{"formula": "Hg2Mg2Sr", "sg": "I4/mmm, No. 139", "xc": "HSE", "DOS near EF (about ±0.2 eV) [states/eV per atom]": 0.489}